Simulation summary

* Ti2SeO [P-62m]: WC (remark: doubtful: it includes the strain energy of another functional's geometry) energy relative to the composition-weighted average of TiO and TiSe in their P-6m2 forms 467.7 meV/atom